Simulation summary

clean TiC(100) surface with an adsorbed Rh_5 cluster, lowest-energy non-flat-lying structure by r2SCAN+rVV10 => closest Rh···Rh contact within the cluster 2.53 Å, minimum distance to surface C atoms 1.97 Å, total Bader charge of the cluster -0.55 e, ms of the cluster (Hirshfeld, net) 4.8 μB, cluster–support adhesion energy, E_adh (gas-phase cluster fixed in the adsorbed geometry as reference, positive for binding) 11.29 eV
clean RuO₂(110) surface with an adsorbed Rh_6 cluster, energetically preferred flat adsorption geometry by DFT (PBEsol) (remark: the slab's magnetism may be an artefact) => closest Rh···Rh contact within the cluster 2.42 Å, minimum distance to surface O atoms 1.98 Å, total Bader charge of the cluster 1.70 e, ms of the cluster (Hirshfeld, net) 0.4 μB, cluster–support adhesion energy, E_adh (gas-phase cluster fixed in the adsorbed geometry as reference, positive for binding) 11.64 eV
4-atom Rh cluster on the β-Si₃N₄(10-10) surface with NH₂ and NH groups at 4.5 and 4.5 per nm², respectively, energetically preferred flat adsorption geometry by r2SCAN+rVV10 (remark: may include a change of the surface itself; a lower flat form between the capping groups may have been missed; the flat form isn't level) => closest Rh···Rh contact within the cluster 2.40 Å, minimum distance to surface N atoms 2.23 Å, total Bader charge of the cluster -0.25 e, ms of the cluster (Hirshfeld, net) 3.9 μB, cluster–support adhesion energy, E_adh (gas-phase cluster fixed in the adsorbed geometry as reference, positive for binding) 3.73 eV
cluster of 5 Rh atoms on the bare monoclinic HfO₂(-111) surface, energetically preferred flat adsorption geometry by r2SCAN+rVV10 => closest Rh···Rh contact within the cluster 2.30 Å, minimum distance to surface O atoms 2.02 Å, total Bader charge of the cluster 0.11 e, ms of the cluster (Hirshfeld, net) 4.7 μB, cluster–support adhesion energy, E_adh (gas-phase cluster fixed in the adsorbed geometry as reference, positive for binding) 6.93 eV
5-atom rhodium cluster on the (110) surface of tantalum, energetically preferred flat adsorption geometry by r2SCAN+rVV10 => closest Rh···Rh contact within the cluster 2.85 Å, minimum distance to surface Ta atoms 2.45 Å, total Bader charge of the cluster -4.23 e, ms of the cluster (Hirshfeld, net) 0.0 μB, cluster–support adhesion energy, E_adh (gas-phase cluster fixed in the adsorbed geometry as reference, positive for binding) 28.10 eV
Rh_5 cluster on a 1T-PtSe₂ monolayer, lowest-energy non-flat-lying structure by r2SCAN+rVV10 => closest Rh···Rh contact within the cluster 2.47 Å, minimum distance to surface Se atoms 2.30 Å, total Bader charge of the cluster 0.31 e, ms of the cluster (Hirshfeld, net) 2.3 μB, cluster–support adhesion energy, E_adh (gas-phase cluster fixed in the adsorbed geometry as reference, positive for binding) 7.04 eV
3-atom rhodium cluster on the (0001) surface of ruthenium, energetically preferred flat adsorption geometry by r2SCAN+rVV10 => closest Rh···Rh contact within the cluster 2.61 Å, minimum distance to surface Ru atoms 2.51 Å, total Bader charge of the cluster -0.34 e, ms of the cluster (Hirshfeld, net) 2.1 μB, cluster–support adhesion energy, E_adh (gas-phase cluster fixed in the adsorbed geometry as reference, positive for binding) 10.42 eV
a 5-atom Rh cluster on α-cristobalite SiO2(101) with 4.9 Cl per nm², lowest heaped or upright form by r2SCAN+rVV10 (remark: may include a change of the surface itself) => closest Rh···Rh contact within the cluster 2.36 Å, minimum distance to surface O atoms 2.18 Å, total Bader charge of the cluster 0.16 e, ms of the cluster (Hirshfeld, net) 2.9 μB, cluster–support adhesion energy, E_adh (gas-phase cluster fixed in the adsorbed geometry as reference, positive for binding) 2.22 eV